Crystal, Case, Method, Remark, "Ea,rev (from separately adsorbed products) [eV]"
HCOOH* → CHOH* + O* on Mo(110) already carrying 2.7 × 10¹⁴ CH₂CHCH₂/cm², 1.12 nm² cell, RPBE//rev-vdW-DF2, an adsorbed state may be short-lived, 1.64
the reaction SiHCl3* → SiHCl2* + Cl* on Ni/Si-terminated NiSi(111) precovered with 7.8 Ni per nm², 1.16 nm² cell, optB88-vdW//rev-vdW-DF2, "the same calculation in rev-vdW-DF2 missed its lab check on clean surfaces' barriers; an adsorbed state may be short-lived; only an estimate, as no saddle converged", 1.30
H₂O₂* → OOH* + H* on Rh(111) already carrying 3.0 × 10¹⁴ PF₃/cm², 1.01 nm² cell, optB88-vdW//rev-vdW-DF2, "the same calculation in rev-vdW-DF2 missed its lab check on clean surfaces' barriers; an adsorbed state may be short-lived; only an estimate, as no saddle converged; further bonds break past the saddle", 0.69
the reaction CH3CH2I* → CH3CHI* + H* on Ru(0001) precovered with 1.3 PhEt per nm², "1.59 nm² cell, PhEt: ethylbenzene", RPBE//rev-vdW-DF2, an adsorbed state may be short-lived; further bonds break past the saddle; the top lies below the separated reactants or products, -0.26
splitting of Si₃H₈* into SiH₃SiH₂* and SiH₃* on the silicon-terminated (101̄2) face of TaSi₂ already carrying 7.9 adsorbed bromine atoms per square nanometer, 1.53 nm² cell, r2SCAN+rVV10//rev-vdW-DF2, "the same calculation in rev-vdW-DF2 missed its lab check on clean surfaces' barriers; the surface itself rearranges; an adsorbed state may be short-lived; the layer has a lower arrangement that the search missed; the layer rearranges into a higher form than its reference, and a lower one may exist; may include a further rebuilding of the surface; only an estimate, as no saddle converged", 1.27